Calculations on NiAgAl2 (space group R3m, no. 160) with LDA yield a Fermi velocity averaged over the Fermi surface of 5.727 10⁵ m/s. With PBE, we obtain for PbNbCSn (space group P3m1, no. 156) (at 1 GPa) (remark: doubtful) a Fermi velocity averaged over the Fermi surface of 3.841 10⁵ m/s. Calculations on PtCu (space group P-6m2) with PW91 yield a Fermi velocity averaged over the Fermi surface of 7.469 10⁵ m/s and a relative total energy (Cmmm phase taken as zero) of -39.21 meV atom⁻¹. Calculations on BaSb2 (space group C2/m, no. 12) with LDA yield a Fermi velocity averaged over the Fermi surface of 5.990 10⁵ m/s. With LDA (VWN), we obtain for Zn2BiBr (space group R3m) (remark: doubtful) a Fermi velocity averaged over the Fermi surface of 3.708 10⁵ m/s. Calculations on hexagonal close-packed tantalum with LDA (remark: doubtful) yield a Fermi velocity averaged over the Fermi surface of 4.873 10⁵ m/s. Calculations on ordered Ga0.5Al0.5 (space group R-3m, no. 166) (-2% (0001) biaxial strain) with PBE+D4 (remark: doubtful) yield a Fermi velocity averaged over the Fermi surface of 14.28 10⁵ m/s. Calculations on LuIn3 (space group Pm-3m) with PBEsol (remark: doubtful) yield a Fermi velocity averaged over the Fermi surface of 7.262 10⁵ m/s. With LDA, we obtain for CoPdCuIn (space group F-43m, no. 216) (lattice fixed to that of CoNiCuIn) a Fermi velocity averaged over the Fermi surface of 3.298 10⁵ m/s and a highest spin moment of any atom of 0.000 μ_B. With PBEsol+D3(BJ), we obtain for Au2In (space group I4/mmm, no. 139) (remark: doubtful) a Fermi velocity averaged over the Fermi surface of 11.54 10⁵ m/s. Calculations on Ir3Pb (space group Pm-3m) with LDA (remark: doubtful) yield a Fermi velocity averaged over the Fermi surface of 2.301 10⁵ m/s. Calculations on B1 silver(I) fluoride (+2.4% [001] uniaxial strain) with TPSS yield a Fermi velocity averaged over the Fermi surface of 2.344 10⁵ m/s. With rSCAN, we obtain for Ag3Ni (space group Pm-3m, no. 221) a Fermi velocity averaged over the Fermi surface of 5.487 10⁵ m/s. With LDA, we obtain for selenium (space group Pm-3m, no. 221) (+2.4% (001) biaxial strain) (remark: doubtful) a Fermi velocity averaged over the Fermi surface of 15.23 10⁵ m/s. With LDA, we obtain for bcc gold a Fermi velocity averaged over the Fermi surface of 14.58 10⁵ m/s, a single-crystal elastic constant C11 of 195.2 GPa, a single-crystal elastic constant C12 of 201.3 GPa and a single-crystal elastic constant C44 of 99.04 GPa. Calculations on BePbSTe (space group R3m, no. 160) with r²SCAN+rVV10 yield a Fermi velocity averaged over the Fermi surface of 12.09 10⁵ m/s. With PBEsol, we obtain for PtHg2 (space group P4/mmm) (-3% uniaxial strain along [110]) (remark: doubtful) a Fermi velocity averaged over the Fermi surface of 9.235 10⁵ m/s. With optB88-vdW, we obtain for rock-salt cadmium selenide a Fermi velocity averaged over the Fermi surface of 4.130 10⁵ m/s. With PBE, we obtain for Heusler FeCo2In (space group Fm-3m) (+3% biaxial strain in the (001) plane, other dimensions held) a Fermi velocity averaged over the Fermi surface of 4.207 10⁵ m/s, a highest spin moment of any atom of 2.863 μ_B, an E_strained − E_unstrained of 22.97 meV atom⁻¹ and a ⟨σ_∥⟩ (tension positive) of 8.715 GPa. Calculations on GaBNSb (space group P3m1, no. 156) with LDA (remark: doubtful) yield a Fermi velocity averaged over the Fermi surface of 8.697 10⁵ m/s. With LDA, we obtain for Ge2SiC (space group P-6m2, no. 187) a Fermi velocity averaged over the Fermi surface of 3.961 10⁵ m/s. With WC, we obtain for Ti2SiV (space group P4/mmm, no. 123) (remark: doubtful) a Fermi velocity averaged over the Fermi surface of 2.224 10⁵ m/s. With PBE, we obtain for hcp V (space group P63/mmc) (remark: doubtful) a Fermi velocity averaged over the Fermi surface of 3.092 10⁵ m/s. Calculations on AuGaTe2 (space group R3m, no. 160) with PW91 (remark: doubtful) yield a Fermi velocity averaged over the Fermi surface of 4.287 10⁵ m/s.